Simulation summary

## Sc5CuZn4 (P4/mmm, No. 123)
r2SCAN results
DOS within ~0.2 eV of EF: 0.726 states/eV per atom

## HfTiNi2Si2(11-20) surface (R3m, No. 160), 9.9 Å thick layer
r2SCAN results
average nearest-neighbor distance: 2.359 Å
extent of the slab's atomic coordinates along the surface normal: 8.152 Å
min. internuclear distance: 2.284 Å

## InGa5AlSb7 (Cm, No. 8), V(Sb)× defect (site 6 of 7), 28 atoms/cell
r2SCAN results
avg. 1NN radial relaxation around the defect (+ outward, − inward): -0.379 Å
maximum host-atom displacement: 1.140 Å

## Mg5In2Sn2 (C2/m, No. 12)
PBEsol results
Debye temperature from elastic constants: 239.7 K

## ScMnSi(100) surface (P4/nmm, No. 129), 5.6 Å thick layer
PBEsol+DMFT results
largest paramagnetic-state d-shell local moment at long times: 2.677 Bohr magnetons
largest instantaneous d-electron local moment: 3.035 Bohr magnetons

## RbAg2Cl3, (010)-cut slab, ca. 8 Å thick, in the ordered crystal's own setting
HSE06 results
computed direct gap Eg,dir: 3.583 eV

## Ti2VO4 (Fdd2), (100) surface, 7.1 Å film
r2SCAN results
remark: doubtful
surface formation energy: 1.4 J/m^2

## CuTiGe (Pnma), (010) surface, 7.6 Å film
PBEsol results
DOS within ~0.2 eV of EF: 0.798 states/eV per atom

## Ca3Sc2HfAs6(010) surface (C2/m, No. 12), 11.8 Å thick layer
HSE06 results
remark: doubtful: this k-mesh is coarse for a metal
IP: 4.3 eV

## MgTiAuAg(110) surface (F-43m, No. 216), 9.1 Å thick layer
r2SCAN+rVV10 results
DOS within ~0.2 eV of EF: 0.746 states/eV per atom

## Mn6Fe3Co2Ni (Cm)
PBEsol results
E_f: 0.0 eV atom⁻¹

## ErV2Ga4 (I4/mmm), (101) surface, 4.0 Å film
r2SCAN results
DOS within ~0.2 eV of EF: 0.659 states/eV per atom
DOS spin polarization near EF: -9.20 %
maximum local spin moment: 2.963 Bohr magnetons

## BaGeAs(11-20) surface (P-6m2, No. 187), 4.6 Å thick layer
HSE06 results
computed VBM–CBM gap: 0.0 eV

## Ir3Rh2 (I4/mmm), neutral Ir vacancy (next to 4 Ir and 8 Rh), 25-atom cell, Rh-rich
PBEsol results
defect formation enthalpy ΔHf: 1.8 eV

## MgCu2In, (110)-cut slab, about 11 Å thick, with gold in place of the outermost copper
HSE06 results
computed VBM–CBM gap: 0.0 eV

## BaMnRuP2(100) surface (I-4m2, No. 119), 3.9 Å thick layer
rMS-RPBEl results
remark: doubtful: it includes the strain energy of another functional's geometry
surface formation energy: 1.1 J/m^2

## CoNi5 (Cmmm, No. 65), Au(Ni) defect (site 2 of 3), 1/30 substitution
PBEsol results
DOS within ~0.4 eV of EF: 1.337 states/eV per atom
DOS spin polarization near EF: -69.94 %
net μ_spin per cell: 29.2 Bohr magnetons
maximum local spin moment: 1.792 Bohr magnetons

## In3Ga2Sb5(100) surface (I-4m2, No. 119), 4.5 Å thick layer
HSE06 results
computed direct gap Eg,dir: 1.317 eV

## ferroelectric LiTaO3 (R3c)
SevenNet-l3i5+D3(BJ) (machine-learned potential) results
E_f: -2.8 eV atom⁻¹
experiment: formation enthalpy = -1419.2 kJ/mol (hexagonal, 298 K)

## Sc3RuAg2 (P4/mmm, No. 123), V(Ru)× defect, 24 atoms/cell
PBEsol results
DOS within ~0.4 eV of EF: 0.825 states/eV per atom

## Pd5NiGeSi2 (Amm2), (010) surface, 16.9 Å film
HSE06 results
DOS within ~0.2 eV of EF: 0.159 states/eV per atom

## Pb5Se2Te3 (Immm)
CHGNet 0.3.0 (machine-learned potential) results
volume: 33 Å³ per atom

## FeCo4Ni4 (I4/mmm), (001) surface, 3.5 Å film
r2SCAN results
surface formation energy: 2.4 J/m^2

## RhPd3 (Pm-3m, No. 221), Pd(Rh)× defect, 32 atoms/cell
HSE06 results
DOS within ~0.4 eV of EF: 1.071 states/eV per atom

## Cs4AuBr3 (Cmmm, No. 65)
vdW-DF3-opt1 results
computed largest energy gap near the Fermi level: 3.373 eV
computed HOMO-LUMO energy gap ΔEHL: 3.373 eV

## Y2O2BrI (P4mm, No. 99), two-dimensional structure, thickness of 2 layers
r2SCAN+D3(BJ) results
harmonic average of the effective mass of holes over crystal directions: 0.499 m0

## Mg3La2Zn3 (R3m, No. 160), V(Zn)× defect (site 1 of 3), 32-atom supercell, elemental reference states
PBEsol+D3(BJ) results
remark: doubtful: it includes the strain energy of another functional's geometry
defect formation enthalpy ΔHf: 1.0 eV

## SrPtZn (P-62m, No. 189)
PBEsol results
remark: without LO-TO splitting
highest phonon wavenumber at q = 0 (without LO–TO splitting): 179 cm-1

## CsHg2GaSe4(001) surface (I222, No. 23), 13.7 Å thick layer
LDA results
conduction band minimum below the vacuum level: 4.2 eV

## Sr2PbZr3F18 (Immm, No. 71)
HSE06 results
remark: doubtful: it includes the strain energy of another functional's geometry
mixing energy relative to SrZrF6 and PbZrF6 in the Fm-3m structure: 0.178 meV per atom

## LaTlSeTe(11-20) surface (R3m, No. 160), 8.9 Å thick layer
r2SCAN results
surface formation energy: 0.5 J/m^2

## Ta10Ge5Si (F222), neutral Ge vacancy (10-fold site), 32-atom cell, from the pure elements
PBEsol results
defect formation enthalpy ΔHf: 4.0 eV